First-principles data

the gas-phase abstraction Ir(Me-amd)(CO)2 + CH3 → Ir(CH3NC(CH2)NCH3)(CO)2 + CH4, Me-amd: N,N'-dimethylacetamidinate / ωB97X-D3(BJ) / first product's Hirshfeld charge on iridium: 0.07 e / C–H internuclear separation for the new bond in the second-listed product: 1.10 Å / MBO(C–H) for the new bond in the second product: 1.00 / Hirshfeld charge on C in the second product: -0.17 e